We ran rev-vdW-DF2 on the band of the antisymmetric C-H stretch of CH3 bonded to N (the higher in wavenumber of 2 such; 2 modes per cell) at the reacting site before the step O-H* + (O)2Hf(C5H5)(NMe2)* → (O)3Hf(C5H5)* + HNMe2 (earlier: HfCp(NMe2)3 binds at O-H and loses NMe2 as HNMe2, then the grafted group loses NMe2 as HNMe2 to another O-H) on amorphous SiO2 with 4.1 OH/nm² (lateral cell size 1.5 nm²) (remark: not checked against measurements; one small patch, and a learned potential made the glass) and found that its surface-normal component of the infrared intensity per cell is 0.7 km/mol.